Formula; Space group; System; Method; Remark; Electron affinity χ [eV]; experimental value
monoclinic Ge6SiC(010) surface; Cm, monoclinic; 7.5 Å film; HISS; -; 4.48; -
tetragonal Sc2MoO6(001) surface; P4_2/mnm, tetragonal; 4.6 Å film; HISS; -; 1.84; -
orthorhombic Sr2CdAs2(100) surface; Cmc2_1, orthorhombic; 6.6 Å film; hybrid DFT (HSE06); -; 3.24; -
Cs2AgGaCl6; Fm-3m; (110) surface, 14.3 Å film; DFT-PBEsol; -; 5.11; -
Y4ScSb5; I4/m; (100) surface, 4.8 Å film; hybrid DFT (HSE06); -; 3.89; -
monoclinic YClBr2; C2/m, monoclinic; two-dimensional (2D) nanosheet, 5 layers; DFT (LDA); -; 4.02; -
cotunnite PbCl2; Pnma; (001) surface, 10.0 Å film; DFT (LDA); -; 4.38; -
RbSbS2; P-1; (010) surface, 9.2 Å film; DFT (r2SCAN); -; 2.96; -
tetragonal LiSrBi(100) surface; P4/nmm, tetragonal; 9.6 Å film; MVS; -; 2.20; -
tetragonal K2NaNbSe4(100) surface; I-42m, tetragonal; 15.9 Å film; DFT (LDA); doubtful: the cells may differ in a second way, such as a distortion that only some of them made, so their differences needn't come from the stated change; 4.26; -
KP; P212121; (100) surface, 9.0 Å film; HISS; -; 2.37; -
tetragonal Tl2PtCl5Br(100) surface; I4mm, tetragonal; 13.8 Å film; DFT-PBEsol; -; 5.42; -
Sc2S3; C2/c; (010) surface, 16.3 Å film; r2SCAN+D3(BJ); -; 4.35; -
monoclinic Cs2TiF4Cl2(010) surface; C2/m, monoclinic; 10.3 Å film; DFT-PBEsol; -; 3.83; -
InGaSeTe; P3m1; sheet, 3 layers; TASK; doubtful; 4.63; -
tetragonal cadmium selenide (CdSe); P4_2/mnm, tetragonal; (001) facet, 8.6 Å film; DFT (r2SCAN); -; 4.11; CdSe (P63mc): electron affinity 4.95 eV (approximate value)
Li2NiO2; -; thin film exposing the (0001) face, about 10 Å thick, with Cu for the outermost Li; hybrid DFT (HSE06); doubtful; 3.51; -
hexagonal cesium magnesium iodide (CsMgI3); P6_3/mmc, hexagonal; (10-10) facet, 7.0 Å film; DFT (r2SCAN); -; 1.38; -
tetragonal In3PAs2(100) surface; I-4m2, tetragonal; 6.4 Å film; DFT (r2SCAN); -; 4.44; -
K2Li2SnTe4; -; thin film exposing the (110) face, about 9 Å thick (on the ordered crystal's own axes), with Se for the outermost Te; N12-SX; -; 3.49; -
Si2CGe; Fmm2; (110) surface, 13.0 Å film; DFT (r2SCAN); -; 4.49; -
hexagonal KZnSb(11-20) surface; P-6m2, hexagonal; 11.2 Å film; DFT (LDA); -; 3.27; -
RhPoBr; -; neutral polonium vacancy in a sheet, 36-atom cell; DFT (r2SCAN); doubtful; 4.12; -
rhombohedral BaCoF6(11-20) surface; R-3m, rhombohedral; 3.6 Å film; r2SCAN+SOC; -; 7.67; -
ferruccite (NaBF4); Cmcm; (100) surface, 6.8 Å film; optB88-vdW; -; 1.83; -
cubic CoAsTe(001) surface; P2_13, cubic; 8.9 Å film; r2SCAN+rVV10; -; 4.70; -
Li2AcBS4; I-42m; (100) surface, 15.8 Å film; DFT (r2SCAN); -; 3.96; -
monoclinic lutetium pyrosilicate (Lu2Si2O7); P2_1/c, monoclinic; (010) facet, 5.3 Å film; HISS; -; 2.20; -
Sr2In2O5; -; thin film exposing the (100) face, about 14 Å thick (on the ordered crystal's own axes); DFT (r2SCAN); -; 2.26; -
orthorhombic MgSi2O5(001) surface; Cmcm, orthorhombic; 19.2 Å film; rVV10; -; 4.00; -
tetragonal TlAlPo2(100) surface; I4/mcm, tetragonal; 8.6 Å film; sX-LDA; -; 4.69; -
trigonal TlCdAsBr6(11-20) surface; P312, trigonal; 3.5 Å film; HISS+SOC; -; 4.17; -